{"formula": "C₁₅H₁₃ClN₂O₂S", "sg": "#2", "xc": "r²SCAN+rVV10", "nearest neighbours (C–Cl) [Å]": 1.73}